Calculations on amorphous W0.56N0.39Mo0.05 with r2SCAN meta-GGA (remark: a learned potential made the glass) yield a mass density ρ_m of 14.69 g cm⁻³ and a formation energy of -0.00529 eV atom⁻¹. Calculations on amorphous Hf0.51Zr0.25Si0.12Ta0.12O2.06 with r2SCAN+rVV10 (remark: a learned potential made the glass) yield a mass density ρ_m of 7.501 g cm⁻³, a Young's modulus of 128 GPa, a mean number of nearest neighbours around a cation of 6.05, a mean bond distance of 2.064 Å and a formation energy of -3.51 eV atom⁻¹. Calculations on amorphous Se0.52Si0.36Sn0.12 with r2SCAN+rVV10 (remark: a learned potential made the glass) yield a mass density ρ_m of 3.941 g cm⁻³, a Young's modulus of 28.1 GPa, a ⟨CN⟩ of 2.92, a mean bond distance of 2.427 Å and a formation energy of -0.284 eV atom⁻¹. Calculations on amorphous Te0.34Ge0.3As0.27Sb0.09 with r2SCAN+rVV10 (remark: a learned potential made the glass) yield a mass density ρ_m of 5.377 g cm⁻³, a Young's modulus of 29.1 GPa, a ⟨CN⟩ of 3.00, a mean bond distance of 2.621 Å and a formation energy of 0.0727 eV atom⁻¹. Calculations on amorphous Te0.37Ge0.36Si0.27 with r2SCAN+rVV10 (remark: a learned potential made the glass) yield a mass density ρ_m of 4.765 g cm⁻³, a Young's modulus of 42.8 GPa, a ⟨CN⟩ of 3.25, a mean bond distance of 2.530 Å and a formation energy of 0.0995 eV atom⁻¹. Calculations on amorphous Ta0.5Hf0.4Zr0.1O2.25 with r2SCAN+rVV10 (remark: a learned potential made the glass) yield a mass density ρ_m of 8.197 g cm⁻³, a Young's modulus of 112 GPa, a mean number of nearest neighbours around a cation of 6.16, a mean bond distance of 2.052 Å and a formation energy of -3.34 eV atom⁻¹. Calculations on amorphous Co0.61B0.2Ti0.19 with r2SCAN meta-GGA (remark: a learned potential made the glass) yield a mass density ρ_m of 7.394 g cm⁻³, a ⟨CN⟩ of 12.2, a mean bond distance of 2.474 Å and a formation energy of -0.156 eV atom⁻¹. With r2SCAN+rVV10, we obtain for amorphous Hf0.53Al0.27Zr0.2O1.86 (remark: a learned potential made the glass) a mass density ρ_m of 7.287 g cm⁻³, a Young's modulus of 151 GPa, a mean number of nearest neighbours around a cation of 6.00, a mean bond distance of 2.050 Å and a formation energy of -3.58 eV atom⁻¹. With r2SCAN+rVV10, we obtain for amorphous Al77Hf23 oxide (remark: a learned potential made the glass) a mass density ρ_m of 5.025 g cm⁻³, a Young's modulus of 153 GPa, a mean number of nearest neighbours around a cation of 5.00, a mean bond distance of 1.899 Å and a formation energy of -3.35 eV atom⁻¹. Calculations on amorphous Se0.39S0.31Ge0.23P0.07 with r2SCAN+rVV10 (remark: a learned potential made the glass) yield a mass density ρ_m of 3.408 g cm⁻³, a Young's modulus of 13.6 GPa, a ⟨CN⟩ of 2.53, a mean bond distance of 2.291 Å and a formation energy of -0.174 eV atom⁻¹. With r2SCAN+rVV10, we obtain for amorphous Sn69Zn25Ga6 oxide (remark: a learned potential made the glass) a mass density ρ_m of 6.437 g cm⁻³, a Young's modulus of 124 GPa, a mean number of nearest neighbours around a cation of 5.50, a mean bond distance of 2.048 Å and a formation energy of -1.74 eV atom⁻¹. Calculations on amorphous Ge0.5Se0.42Si0.08 with r2SCAN+rVV10 (remark: a learned potential made the glass) yield a mass density ρ_m of 4.636 g cm⁻³, a Young's modulus of 38.6 GPa, a ⟨CN⟩ of 3.17, a mean bond distance of 2.453 Å and a formation energy of -0.0931 eV atom⁻¹. Calculations on amorphous Sn0.29In0.28Zn0.25Ga0.18O1.52 with r2SCAN+rVV10 (remark: a learned potential made the glass) yield a mass density ρ_m of 6.286 g cm⁻³, a Young's modulus of 115 GPa, a mean number of nearest neighbours around a cation of 5.26, a mean bond distance of 2.057 Å and a formation energy of -1.77 eV atom⁻¹. With a learned potential, we obtain for amorphous Se0.77Ge0.14Sb0.09 a ρ_mass of 4.300 g cm⁻³ and a number density of atoms of 31.61 atoms/nm³. With r2SCAN+rVV10, we obtain for amorphous Ta0.6Pb0.33Si0.07O1.97 (remark: a learned potential made the glass) a mass density ρ_m of 7.319 g cm⁻³, a Young's modulus of 53.1 GPa, a mean number of nearest neighbours around a cation of 5.37, a mean bond distance of 2.120 Å and a formation energy of -2.66 eV atom⁻¹. Calculations on amorphous SnZnInOx (Sn:Zn:In = 80:14:6) with r2SCAN+rVV10 (remark: a learned potential made the glass) yield a mass density ρ_m of 6.594 g cm⁻³, a Young's modulus of 121 GPa, a mean number of nearest neighbours around a cation of 5.75, a mean bond distance of 2.068 Å and a formation energy of -1.73 eV atom⁻¹. Calculations on amorphous In0.59Ge0.28Zn0.13O1.58 with r2SCAN+rVV10 (remark: a learned potential made the glass) yield a mass density ρ_m of 6.120 g cm⁻³, a Young's modulus of 99.6 GPa, a mean number of nearest neighbours around a cation of 5.21, a mean bond distance of 2.049 Å and a formation energy of -1.76 eV atom⁻¹. Calculations on amorphous Hf0.42Ba0.3Ti0.2Al0.08O1.66 with r2SCAN+rVV10 (remark: a learned potential made the glass) yield a mass density ρ_m of 6.456 g cm⁻³, a Young's modulus of 85.2 GPa, a mean number of nearest neighbours around a cation of 6.19, a mean bond distance of 2.310 Å and a formation energy of -3.51 eV atom⁻¹. Calculations on amorphous Te0.77S0.16Ge0.07 with r2SCAN+rVV10 (remark: a learned potential made the glass) yield a mass density ρ_m of 5.231 g cm⁻³, a Young's modulus of 18.6 GPa, a ⟨CN⟩ of 2.30, a mean bond distance of 2.682 Å and a formation energy of 0.0526 eV atom⁻¹. Calculations on amorphous Ge50Ga6Te44 with r2SCAN+rVV10 (remark: a learned potential made the glass) yield a mass density ρ_m of 5.472 g cm⁻³, a Young's modulus of 37.7 GPa, a ⟨CN⟩ of 3.19, a mean bond distance of 2.642 Å and a formation energy of 0.0365 eV atom⁻¹. With r2SCAN meta-GGA, we obtain for amorphous Co0.71B0.11Si0.09Y0.09 (remark: a learned potential made the glass) a mass density ρ_m of 7.449 g cm⁻³, a ⟨CN⟩ of 11.9, a mean bond distance of 2.541 Å and a formation energy of -0.0707 eV atom⁻¹. Calculations on amorphous Zr77Al16Co7 with r2SCAN meta-GGA (remark: a learned potential made the glass) yield a mass density ρ_m of 6.178 g cm⁻³, a ⟨CN⟩ of 12.2, a mean bond distance of 3.097 Å and a formation energy of -0.0910 eV atom⁻¹. Calculations on amorphous silicon aluminum boron lanthanum oxynitride (Si0.51Al0.27B0.11La0.11O0.859N0.597) with r2SCAN+rVV10 (remark: a learned potential made the glass) yield a mass density ρ_m of 3.279 g cm⁻³, a Young's modulus of 128 GPa, a mean number of nearest neighbours around a cation of 4.26, a mean bond distance of 1.868 Å and a formation energy of -2.26 eV atom⁻¹. Calculations on amorphous silicon scandium aluminum lanthanum oxynitride (Si0.52Sc0.23Al0.15La0.1O1.258N0.334) with a learned potential yield a ρ_mass of 3.354 g cm⁻³, a number density of atoms of 77.39 atoms/nm³ and a mean cation co-ordination number of 4.755. Calculations on amorphous Zn0.71Al0.29O1.15 with r2SCAN+rVV10 (remark: a learned potential made the glass) yield a mass density ρ_m of 4.729 g cm⁻³, a Young's modulus of 99.6 GPa, a mean number of nearest neighbours around a cation of 4.20, a mean bond distance of 1.926 Å and a formation energy of -2.11 eV atom⁻¹. Calculations on amorphous Al69Ta31 oxide with r2SCAN+rVV10 (remark: a learned potential made the glass) yield a mass density ρ_m of 5.230 g cm⁻³, a Young's modulus of 131 GPa, a mean number of nearest neighbours around a cation of 4.97, a mean bond distance of 1.871 Å and a formation energy of -3.14 eV atom⁻¹. With r2SCAN+rVV10, we obtain for amorphous In57Si28Zr15 oxide (remark: a learned potential made the glass) a mass density ρ_m of 5.418 g cm⁻³, a Young's modulus of 95.4 GPa, a mean number of nearest neighbours around a cation of 5.27, a mean bond distance of 2.037 Å and a formation energy of -2.43 eV atom⁻¹. Calculations on amorphous Co0.66B0.25Si0.09 with r2SCAN meta-GGA (remark: a learned potential made the glass) yield a mass density ρ_m of 7.748 g cm⁻³, a ⟨CN⟩ of 11.8, a mean bond distance of 2.367 Å and a formation energy of -0.0655 eV atom⁻¹. Calculations on amorphous Zn0.69In0.17W0.14O1.36 with r2SCAN+rVV10 (remark: a learned potential made the glass) yield a mass density ρ_m of 6.339 g cm⁻³, a Young's modulus of 87.1 GPa, a mean number of nearest neighbours around a cation of 4.73, a mean bond distance of 2.004 Å and a formation energy of -1.77 eV atom⁻¹. With r2SCAN+rVV10, we obtain for amorphous In0.73W0.16Ga0.11O1.74 (remark: a learned potential made the glass) a mass density ρ_m of 6.795 g cm⁻³, a Young's modulus of 94.0 GPa, a mean number of nearest neighbours around a cation of 5.44, a mean bond distance of 2.082 Å and a formation energy of -1.90 eV atom⁻¹. With r2SCAN+rVV10, we obtain for amorphous Ta0.7La0.3O2.2 (remark: a learned potential made the glass) a mass density ρ_m of 7.524 g cm⁻³, a Young's modulus of 93.8 GPa, a mean number of nearest neighbours around a cation of 6.32, a mean bond distance of 2.167 Å and a formation energy of -3.29 eV atom⁻¹. With r2SCAN+rVV10, we obtain for amorphous Sb19Ge8S55Te18 (remark: a learned potential made the glass) a mass density ρ_m of 3.969 g cm⁻³, a Young's modulus of 18.3 GPa, a ⟨CN⟩ of 2.40, a mean bond distance of 2.444 Å and a formation energy of -0.128 eV atom⁻¹.